| compound | system | theory | remark | result |
|---|---|---|---|---|
| the reaction Ta((CH3)3CN)(N(CH3)2)3(NH)* → Ta((CH3)3CN)(HN(CH3)2)(N(CH3)2)2N* on N-terminated ε-TaN(10-11) | - | optB88-vdW//rev-vdW-DF2 | this method puts whole depositions too far uphill | ΔE of reaction with adsorbates at infinite separation 0.05 eV |
| gaseous MoCp(NH2) | name: amido(cyclopentadienyl)molybdenum | ωB97M-V//ωB97X-D3(BJ) | - | ground-state multiplicity 3 |
| LiF(100) | reaction Li* + F* + CH4(g) → Li vacancy + Li(CH3)(g) + HF(g) at a top Li atom (originally bonded to 5 F), 1.18 nm² cell | ωB97M-V//r²SCAN+rVV10 | r2SCAN+rVV10 missed its lab check on which materials etch | energy change of the overall reaction per etched atom 6.65 eV |
| C-substituted Ru(0001) (one host atom replaced in the top layer) | C relaxes off the site | rev-vdW-DF2 | metastable, as the impurity lies lower away from the site | height of C relative to the top atomic plane of the clean surface -0.53 Å; distance of C from the ideal lattice position 1.33 Å; nearest-neighbor C–Ru distance 1.99 Å; net charge on carbon (Bader partitioning) -0.67 e; largest atomic displacement in the host lattice 0.15 Å |
| a-GaZnO (Ga:Zn = 5:1) | O atom (bonded to 3 Ga; 3.23 Å from the defect) at interstitial H (charge +1; as a hydroxyl; nearest metals Ga at 2.5 Å, Ga at 2.5 Å, Zn at 2.6 Å, Zn at 2.9 Å and Ga at 3.1 Å) | LAK on r²SCAN geometries | such values missed their lab check; a learned potential made the glass | C_Q (e²qQ/h) of ¹⁷O 4.43 MHz |
| reaction Mo(N(CH3)2)4(g) + 6 SiH2Cl2(g) → MoSi2(s) + 4 SiHCl3(g) + 4 CH3NCH2(g) + 6 H2(g) | - | ωB97M-V with measured sublimation enthalpies and rev-vdW-DF2's formation energy of the solid | this method missed its lab check | reaction enthalpy at 298 K 0.00 eV |
| freestanding ZrO$_{2}$ membrane with (100) faces and 6 cation layers, derived from the monoclinic P21/c polymorph | with 2 H2O taken up on each face per 28 Å² cell | one-shot HSE06 on r²SCAN+rVV10 orbitals and geometries | not checked against measurements; sensitive to the arrangement of H; the k-mesh can miss a band edge | IP (average of both sides) 7.55 eV; E$_{vac}$ − E$_{CBM}$ averaged over both faces 2.08 eV; computed band gap (counting any surface states) 5.47 eV |
| Mo-for-Zr substitution in a freestanding 1T-phase ZrS$_{2}$ monolayer | - | HSE | a lower bound, as the guest's own compounds aren't counted; not checked against measurements | E$_{f}$ (q = 0, Zr-rich, μ_Mo = μ(bcc Mo)) 4.03 eV; E$_{f}$ (q = 0, S-rich, μ_Mo = μ(bcc Mo)) -1.27 eV |